According to LDA, Sc4TeSe5 (space group C2) (+3.6% uniaxial strain along [100]) has a computed electronic band gap of 0.79 eV.
At the HSE06 level, B4As3P (space group P-43m) shows a computed electronic band gap of 1.94 eV.
According to HSE06@PBE, AlSr2NbO6 (space group P4/mmm) (P4/mmm order with 33% unlike pairs) has a computed electronic band gap of 2.51 eV.
At the TM level, PdNi5Te6Se2 (space group R3m) (at 2 GPa) shows a computed electronic band gap of 0.00 eV.
At the LDA level, PbMoF6 (space group P312) (+3% uniaxial strain along [0001], other dimensions held) shows a computed electronic band gap of 0.00 eV.
According to r2SCAN+rVV10, ordered W0.25Mo0.75S1.5Se0.5 (space group Imm2) (at 0.5 GPa) has a computed electronic band gap of 0.80 eV.
At the PBEsol+DMFT level, MoRh3Co2 (space group P-6m2) shows a computed electronic band gap of 0.00 eV.
At the HSE06 level, GeAs4STe6 (space group P-3m1) (+1.5% biaxial strain in the (0001) plane) shows a computed electronic band gap of 0.46 eV.
At the PBEsol level, SrPd5Ge2 (space group Immm) (at 12 GPa) shows a computed electronic band gap of 0.00 eV.
According to HSE06, KTaO2 (space group P63/mmc) has a computed electronic band gap of 1.95 eV.
According to HSE06, Ag2HgSiSe2Te2 (space group Pm) has a computed electronic band gap of 0.59 eV.
Experiment gives unstrained Ta2O5 (phase not stated) a band gap of 4.0 eV. According to HSE06, Ta2O5 (space group C2/m) (-1.2% uniaxial strain along [100]) has a computed electronic band gap of 4.58 eV.
At the PBE0 level, C18H8N4S2 (space group C2/m) shows a computed electronic band gap of 2.27 eV.
At the HSE06 level, BiSb3Se6 (space group C2/c) shows a computed electronic band gap of 0.00 eV.
According to r2SCAN, Hf2GaN (space group R-3m) (-1.5% uniaxial strain along [11-20]) has a computed electronic band gap of 0.00 eV.
According to B1WC, Sb4N6O (space group Pnnm) has a computed electronic band gap of 2.35 eV.
According to SOGGA11, WAl2OF5 (space group I4mm) (on the lattice of WTl2OF5) has a computed electronic band gap of 0.00 eV.
At the GW (G₀W₀@r2SCAN) level, C14H4S12 (space group P21) (-2.4% uniaxial strain along [100], other dimensions held) shows a computed electronic band gap of 2.92 eV.
According to HSE06+D3, C7H6N4Se (space group P-1) has a computed electronic band gap of 2.77 eV.
At the HSE06+D3(BJ) level, AuGaCl4 (space group P-1) shows a computed electronic band gap of 3.91 eV.
At the r2SCAN+D3(BJ) level, TaSn2Pt2Se10 (space group P-3m1) shows a computed electronic band gap of 0.00 eV.
At the HSE06 level, Ba2Si3O8 (space group P21) (+1.5% biaxial strain in the (001) plane) shows a computed electronic band gap of 6.22 eV.
According to r2SCAN, In4GaB2P7 (space group Imm2) (+1% biaxial strain in the (010) plane) has a computed electronic band gap of 0.52 eV.
When unstrained Au2Pb (Fd-3m) is measured, the band gap is 0 eV (a metal, no gap). At the mBJ level, Au2Pb (space group Fd-3m) (-1.5% biaxial strain in the (001) plane, other dimensions held) shows a computed electronic band gap of 0.00 eV.